DFT results

| crystal | space group | theory | result |
|---|---|---|---|
| trigonal ZrS₂ (zirconium disulfide) | P-3m1, No. 164 | PET-MAD-S 1.6+D3(BJ) (machine-learned potential) | total-energy difference E − E_P42/nmc -228.2 meV atom⁻¹ |
| trigonal SnSi₇C₄Ge₄ | P3m1, No. 156 | GFN1-xTB (tight binding) | volume per atom 17.0 Å³ per atom |